Simulation summary

When As1 Ba1 Sb2 Sr1 (Fmmm, no. 69) is calculated with GGA-PBE, the formation enthalpy is -0.8 eV atom⁻¹.
When Ca1 F6 Ge2 (Pnnm, no. 58) is calculated with GGA-PBE, the formation enthalpy is -2.7 eV atom⁻¹.
We ran r²SCAN on Ge3 Ni1 Sr1 (I4mm, no. 107) and found that its formation enthalpy is -0.5 eV atom⁻¹.
When CsPF6 (cesium hexafluorophosphate) (P63/mmc, no. 194) is calculated with r²SCAN, the formation enthalpy is -3.0 eV atom⁻¹. When CsPF6 (Fm-3m) is measured, the formation enthalpy is -2379 kJ/mol, or -3.082 eV/atom (298 K).
When Ti2CH (Fd-3m, no. 227) is calculated with r²SCAN, the formation enthalpy is -0.8 eV atom⁻¹.
We ran HSEsol on Na2PtS2 (Cmc21) and found that its formation enthalpy is -1.0 eV atom⁻¹.
We ran r²SCAN on hexagonal Mn3Ge (P63/mmc, no. 194) and found that its formation enthalpy is -0.1 eV atom⁻¹.
We ran r²SCAN+rVV10 on Mn1 O6 Sr1 Te1 (P312, no. 149) and found that its formation enthalpy is -2.1 eV atom⁻¹.
When Al1 C1 O1 Tm1 (P63mc, no. 186) is calculated with r²SCAN, the formation enthalpy is -1.9 eV atom⁻¹.
We ran r²SCAN+rVV10 on Ge1 Mg1 Mn1 (P4/nmm, no. 129) and found that its formation enthalpy is -0.3 eV atom⁻¹.
When In3 Ni1 (P4/nmm, no. 129) (spin-unpolarized) is calculated with r²SCAN, the formation enthalpy is -0.1 eV atom⁻¹.
We ran GGA-PBE on Eu2(BO3)Br (P-3m1) and found that its formation enthalpy is -2.6 eV atom⁻¹.
We ran r²SCAN on Ag1 Ca1 Cu1 O4 (C2/c, no. 15) and found that its formation enthalpy is -1.3 eV atom⁻¹.
When Al2 B1 La1 Mn2 (P4/mmm, no. 123) is calculated with GGA-PBE, the formation enthalpy is -0.3 eV atom⁻¹.
When chalcopyrite copper gallium sulfide (I-42d, no. 122) is calculated with r²SCAN, the formation enthalpy is -0.7 eV atom⁻¹.
We ran HSEsol on B1 Cd1 Cu1 S3 (Cm, no. 8) and found that its formation enthalpy is -0.5 eV atom⁻¹.
We ran GGA-PBE on B2 C2 Zr1 (Pbam, no. 55) and found that its formation enthalpy is -0.4 eV atom⁻¹.
We ran r²SCAN on Co1 Fe1 Ge1 Ru1 (P4/nmm, no. 129) and found that its formation enthalpy is -0.2 eV atom⁻¹.
When perovskite LaNiO3 (R-3c, no. 167) is calculated with r²SCAN, the formation enthalpy is -2.5 eV atom⁻¹.
We ran r²SCAN on ThNCl (thorium nitride chloride) (P4/nmm, no. 129) and found that its formation enthalpy is -2.4 eV atom⁻¹.
When Ag5 O6 Tl2 (P-31m, no. 162) is calculated with r²SCAN, the formation enthalpy is -0.4 eV atom⁻¹.
When I-gold(I) bromide is calculated with r²SCAN+D4, the formation enthalpy is -0.1 eV atom⁻¹. Experiment gives AuBr (phase not stated) a formation enthalpy of -14 kJ/mol (298 K).
We ran r²SCAN on Ge2 Te2 Tl3 Zr2 (I4/mmm, no. 139) and found that its formation enthalpy is -0.6 eV atom⁻¹.
We ran r²SCAN on BeF2 (I-4m2) and found that its formation enthalpy is -3.5 eV atom⁻¹. Measurements on BeF2 (quartz type, P3121) find a formation enthalpy of -1026.8 kJ/mol (298 K).